Simulation summary

| formula | system | functional | remark | electromechanical coupling kt² [%] |
|---|---|---|---|---|
| ZnO (wurtzite), Be content 25% of cation sites | (0001) film at +3% biaxial strain, one quasi-random Zn36Be12O48 cell | LDA | not checked against measurements | 13.1 |
| wurtzite AlN alloyed with B and Gd at 12.5% and 12.5% of the cation sites, respectively | stress-free, one quasi-random Al36B6Gd6N48 cell | GGA-PBEsol | the same calculation in r2SCAN+rVV10 missed its lab check | 8.1 |
| Hf-doped wurtzite Al0.67Sc0.33N with Hf on 12.5% of cation sites and charge-compensating vacancies on 4.17% of cation sites | stress-free, one quasi-random Al24Sc16Hf6N48 cell | GGA-PBEsol | the same calculation in r2SCAN+rVV10 missed its lab check; functionals disagree widely | 37.1 |
| layer-ordered wurtzite AlN with Sc on 41.7% of cation sites, all in every second (0001) cation layer | stress-free, Al28Sc20N48 cell | HSE | the same calculation in r2SCAN+rVV10 missed its lab check | 15.0 |
| Hf-doped wurtzite AlN with Hf on 6.25% of cation sites and charge-compensating vacancies on 2.08% of cation sites | (0001) film at -2% biaxial strain, one quasi-random Al44Hf3N48 cell | r²SCAN | the same calculation in r2SCAN+rVV10 missed its lab check | 4.4 |
| wurtzite AlN with Sc on 50% of the cation sites, with the dopants filling whole columns along c | stress-free, Al24Sc24N48 cell | r²SCAN | the same calculation in r2SCAN+rVV10 missed its lab check; functionals disagree widely | 35.0 |
| AlN (wurtzite), Lu content 33.3% of cation sites | (0001) film at 0% biaxial strain, one quasi-random Al32Lu16N48 cell | r2SCAN+rVV10 | this method missed its lab check | 16.0 |
| wurtzite Al0.75Sc0.25N alloyed with Ca and Hf at 4.17% and 4.17% of the cation sites, respectively | stress-free, one quasi-random Al32Sc12Hf2Ca2N48 cell | r²SCAN | the same calculation in r2SCAN+rVV10 missed its lab check | 15.9 |
| wurtzite AlN with Ca on 8.33% of the cation sites and Zr on 8.33% of the cation sites | (0001) film at +1% biaxial strain, one quasi-random Al40Ca4Zr4N48 cell | r2SCAN+rVV10 | this method missed its lab check | 12.5 |
| wurtzite ZnO with Mg on 16.7% of the cation sites | (0001) film at -2% biaxial strain, one quasi-random Zn40Mg8O48 cell | r²SCAN | not checked against measurements | 5.6 |
| wurtzite AlN alloyed with Mg and Ge at 12.5% and 12.5% of the cation sites, respectively | stress-free, one quasi-random Al36Mg6Ge6N48 cell | r²SCAN | the same calculation in r2SCAN+rVV10 missed its lab check | 5.9 |
| AlN (wurtzite), In content 16.7% of cation sites | (0001) film at 0% biaxial strain, one quasi-random Al40In8N48 cell | r²SCAN | the same calculation in r2SCAN+rVV10 missed its lab check | 5.3 |